Calculated properties

## rock-salt vanadium(IV) carbide (space group #225)
DFT-HSE06 results
density of states N(E) averaged over approximately E_F ± 0.4 eV: 0.406 states/eV per atom

## silver tetrafluoroaurate (space group #59), 2 + 2 superlattice
PBEsol+D3 results
remark: doubtful: it includes the strain energy of another functional's geometry
ΔH_f: -0.85 eV per atom